- In3Ga2As4Sb (R3m, No. 160), substitutional mercury on the gallium site (HgGa) (site 2 of 2), 1 in 8: SCAN+rVV10 (remark: doubtful: it includes the strain energy of another functional's geometry) substitution energy E_sub 0.93 eV
- Ca2LaSe3 (P-3m1, No. 164), substitutional bromine on the selenium site (BrSe) (next to 3 Ca and 3 La), 1 in 12: PET-OMAD-S (machine-learned potential) substitution energy E_sub 0.93 eV
- AgAlSe2O8 (C2/m, No. 12), substitutional indium on the aluminum site (InAl), 1 in 4: LDA (remark: doubtful: it includes the strain energy of another functional's geometry) substitution energy E_sub 4.41 eV
- face-centered cubic Pt, substitutional iridium impurity (IrPt), 1 in 27: PET-OMAD-S (machine-learned potential) substitution energy E_sub 0.21 eV
- rhombohedral Ba2BiTaO6, substitutional cesium on the barium site (CsBa), 1 in 8: r2SCAN (remark: doubtful) substitution energy E_sub 3.72 eV
- Pd3S (Cmcm, No. 63), substitutional molybdenum on the palladium site (MoPd) (10-fold site), 1 in 24: TM (remark: doubtful: it includes the strain energy of another functional's geometry) substitution energy E_sub 0.43 eV
- NbReS4 (P-1, No. 2), substitutional tantalum on the niobium site (TaNb), 1 in 6: HSE06+D3(BJ) (remark: doubtful: the cells may differ in a second way, such as a distortion that only some of them made, so their differences needn't come from the stated change) substitution energy E_sub -0.18 eV
- CdCo2F6 (P-31m, No. 162), substitutional gallium on the cobalt site (GaCo), 1 in 6: r2SCAN+rVV10 substitution energy E_sub -0.29 eV